Simulation summary

crystal, space group, case, lab value, method, remark, result
RbSnInBr4Cl2, "C2, #5", -1.6% biaxial strain in the (001) plane, -, r2SCAN, -, mean clamped-ion dielectric constant 3.166; static refractive index n(0) averaged over directions 1.779
La2S2Te, "Immm, #71", -, -, PBEsol, -, mean clamped-ion dielectric constant 6.310; static refractive index n(0) averaged over directions 2.512
ZnAlBO4, "I-4, #82", -, -, r2SCAN+D4, -, mean clamped-ion dielectric constant 2.970; static refractive index n(0) averaged over directions 1.723; birefringence (n_e − n_o) -0.005
Mg6TeS5, "Cm, #8", -, -, PBEsol, -, mean clamped-ion dielectric constant 4.485; static refractive index n(0) averaged over directions 2.118
Hg3Mg3ZnSe7, "R3, #146", -, -, PBEsol, doubtful, mean clamped-ion dielectric constant 7.887; static refractive index n(0) averaged over directions 2.808
CsRbLi2Br3Cl, Amm2, -, -, PBEsol, -, mean clamped-ion dielectric constant 2.780; static refractive index n(0) averaged over directions 1.667
ZnSe, -, -, "electronic permittivity 5.9 (cubic), refractive index 2.42 (mid-infrared)", r2SCAN+D3(BJ)-ATM, -, mean clamped-ion dielectric constant 6.393; static refractive index n(0) averaged over directions 2.529; birefringence (n_e − n_o) 0.000
Ca2MgBiAs, "Cmc2_1, #36", -, -, PBEsol, doubtful, mean clamped-ion dielectric constant 11.83; static refractive index n(0) averaged over directions 3.439
KNaYScTe4, "P2/m, #10", -, -, r2SCAN, doubtful, mean clamped-ion dielectric constant 6.719; static refractive index n(0) averaged over directions 2.592
Ag2InCl3, "Immm, #71", -, -, PBEsol, -, mean clamped-ion dielectric constant 5.397; static refractive index n(0) averaged over directions 2.323
Rb2HfCl2I4, C2/m, -, -, r2SCAN, -, mean clamped-ion dielectric constant 3.519; static refractive index n(0) averaged over directions 1.876
Al3As2Sb, "P3m1, #156", -, -, PBEsol, doubtful, mean clamped-ion dielectric constant 10.69; static refractive index n(0) averaged over directions 3.270
RbTlGeCl5Br, "Imm2, #44", -, -, PBEsol, -, mean clamped-ion dielectric constant 3.774; static refractive index n(0) averaged over directions 1.943
Mg3CdS3Se, "Cm, #8", -, -, PBEsol, -, mean clamped-ion dielectric constant 4.762; static refractive index n(0) averaged over directions 2.182
La2CN2O2, "P-3m1, #164", -, -, LDA, -, mean clamped-ion dielectric constant 4.270; static refractive index n(0) averaged over directions 2.066; birefringence (n_e − n_o) 0.310
Be2TeSe, "Cmmm, #65", -, -, HLE16, -, mean clamped-ion dielectric constant 5.418; static refractive index n(0) averaged over directions 2.328
Lu2Si2O7, P21/c, -, Lu2Si2O7 (C2/m): refractive index 1.74 (Ce-doped), r2SCAN+D3(BJ), -, mean clamped-ion dielectric constant 3.133; static refractive index n(0) averaged over directions 1.770
Ba2SrH3O3Br3, "R3, #146", -1% uniaxial strain along [11-20], -, r2SCAN+D3(BJ), -, mean clamped-ion dielectric constant 3.031; static refractive index n(0) averaged over directions 1.741
Ca2PbSnO6, "P2_1/c, #14", -, -, r2SCAN, -, mean clamped-ion dielectric constant 4.640; static refractive index n(0) averaged over directions 2.154
Rb2Mg2PBi, "P4mm, #99", -, -, PBEsol, doubtful, "mean clamped-ion dielectric constant 8.706; average lattice thermal conductivity at 300 K 1.925 W m-1 K-1; κ_L perpendicular to c at 300 K 2.504 W m-1 K-1; lattice thermal conductivity in the c direction at 300 K 0.768 W m-1 K-1; mean phonon thermal conductivity κ_ph at 300 K, excluding phonon-isotope scattering 1.942 W m-1 K-1; static refractive index n(0) averaged over directions 2.951"
HgMg3Te4, "Amm2, #38", +2% uniaxial strain along [001], -, PBEsol, doubtful, mean clamped-ion dielectric constant 7.358; static refractive index n(0) averaged over directions 2.712
Ca4MgTe3S2, Imm2, -, -, PBEsol, -, mean clamped-ion dielectric constant 6.495; static refractive index n(0) averaged over directions 2.549
Y2SeS2, "C2/c, #15", -, -, PBEsol, -, mean clamped-ion dielectric constant 6.823; static refractive index n(0) averaged over directions 2.612
As2Te5, Fdd2, -, -, PBEsol, doubtful, mean clamped-ion dielectric constant 15.10; static refractive index n(0) averaged over directions 3.886
BeHg3S4, "P-43m, #215", -, -, PBEsol, doubtful, mean clamped-ion dielectric constant 9.297; static refractive index n(0) averaged over directions 3.049
HgZn5S6, "P3m1, #156", -, -, PBEsol, doubtful, "mean clamped-ion dielectric constant 6.722; average lattice thermal conductivity at 300 K 3.776 W m-1 K-1; κ_L perpendicular to c at 300 K 5.247 W m-1 K-1; lattice thermal conductivity in the c direction at 300 K 0.832 W m-1 K-1; mean phonon thermal conductivity κ_ph at 300 K, excluding phonon-isotope scattering 3.998 W m-1 K-1; static refractive index n(0) averaged over directions 2.593"
BaSrMgAs2, "Cmc2_1, #36", -, -, SG4, doubtful, mean clamped-ion dielectric constant 9.503; static refractive index n(0) averaged over directions 3.083
CdSb2, P43212, -, -, PBEsol, "doubtful: the k-mesh, or the interpolation on it, may be too coarse", mean clamped-ion dielectric constant 14.76
La2TaNbO8, "Cm, #8", -, -, PBEsol, -, mean clamped-ion dielectric constant 5.356; static refractive index n(0) averaged over directions 2.314
Ag2RbPS4, "I-42m, #121", -, -, LDA, -, mean clamped-ion dielectric constant 6.146; static refractive index n(0) averaged over directions 2.479; birefringence (n_e − n_o) -0.159
Zn6SeS5, "P31m, #157", -, -, r2SCAN, -, mean clamped-ion dielectric constant 5.542; static refractive index n(0) averaged over directions 2.354; birefringence (n_e − n_o) 0.025
In2GaAlSe4, "C2, #5", +4.5% biaxial strain in the (001) plane, -, r2SCAN, -, mean clamped-ion dielectric constant 8.373; static refractive index n(0) averaged over directions 2.894